First-principles data

Within PBEsol, CaNi2(10-10) [P63/mmc] (slab thickness = 13.0 Å) is found to have a density of states within about 0.2 eV of the Fermi level of 1.113 states/eV per atom.
Within rev-vdW-DF2, MgRu2Al3 [P4/mmm] is found to have a density of states within about 0.2 eV of the Fermi level of 0.218 states/eV per atom.
marcasite-type PtBi2(110) (slab thickness = 8.6 Å) was studied in r²SCAN (remark: doubtful), where its density of states within about 0.2 eV of the Fermi level equals 0.457 states/eV per atom.
The (110) surface of La3AuGa2 [P4/mmm] (5.3 Å film) was studied in WC, where its density of states within about 0.2 eV of the Fermi level equals 1.177 states/eV per atom.